crystal  system  theory  remark  non-dissociative adsorption energy (negative if bound) [eV]
a-SiO2 (4.1 OH/nm²)  Mo(CO)6 adsorbed on a full inhibitor layer of (dimethylamino)trimethylsilane (bound by SiMe3(NMe2) + H* → SiC3H9* + C2H7N; 2.8 per nm²), lateral cell area: 1.45 nm²  rev-vdW-DF2//r2SCAN+rVV10  not checked against measurements; one patch of a glass that a learned potential made; the slab has a lower form  -0.46
a-Si3N4 with 4.3 F/nm² and 4.3 NH/nm²  tricarbonyl(trimethylenemethane)ruthenium adsorbed, lateral cell area: 1.16 nm²  HSE06-D3(BJ)//r2SCAN+rVV10  not checked against measurements; one patch of a glass that a learned potential made; the slab has a lower form  -0.77
W(110) (clean surface)  MoO2Cl2 adsorbed on a full inhibitor layer of pyridine (bound by pyridine → C5H4N* + ½ H2; 4.7 per nm²), lateral cell area: 1.48 nm²  r2SCAN+rVV10  not checked against measurements; it binds more strongly between the inhibitors; the adsorbed precursor is ionized, so this holds only at about one per cell  -1.01
bare Mo(110)  1,3-dimethylimidazol-2-ylidene adsorbed, 1.12 nm² cell  RPBE//r2SCAN+rVV10  not checked against measurements  -1.62
bare TiN(100)  RuO4 adsorbed on a full inhibitor layer of CF3COOH (bound by CF3COOH → C2O2F3* + ½ H2; 5.6 per nm²), less one molecule per cell,, 1.78 nm² cell  r2SCAN+rVV10  not checked against measurements  -4.30
Ru(0001) (clean surface)  H2O adsorbed on a full inhibitor layer of bis(dimethylamino)dimethylsilane (bound by SiMe2(NMe2)2 → SiC6H17N2* + ½ H2; 1.9 per nm²), lateral cell area: 1.57 nm²  rev-vdW-DF2//r2SCAN+rVV10  r2SCAN+rVV10 missed its lab check on layers' densities and losses; the reference surface relaxed to a lower form  -0.33
a-Al2O3 (7.2 OH/nm²)  MoCl5 adsorbed on a full inhibitor layer of hexanethiol (bound by HexSH + OH* → C6H13S* + H2O; 4.5 per nm²), lateral cell area: 1.11 nm²  optB88-vdW//r2SCAN+rVV10  not checked against measurements; one patch of a glass that a learned potential made; the adsorbed precursor has a lower state, perhaps behind a barrier; the slab has a lower form  -0.72
Cu(111) (clean surface)  RuO4 adsorbed on a full inhibitor layer of acetic acid (bound by AcOH → C2H3O2* + ½ H2; 6.7 per nm²), less one molecule per cell,, lateral cell area: 1.48 nm²  r2SCAN+rVV10  not checked against measurements; the inhibitors move aside, over an unknown barrier  -2.45
a-HfO2 (6.7 OH/nm²)  trichloro(cyclopentadienyl)hafnium adsorbed on a full inhibitor layer of bis(dimethylamino)dimethylsilane (bound by SiMe2(NMe2)2 + H* → SiC4H12N* + C2H7N; 1.7 per nm²), lateral cell area: 1.19 nm²  HSE06-D3(BJ)//r2SCAN+rVV10  not checked against measurements; one patch of a glass that a learned potential made  -0.75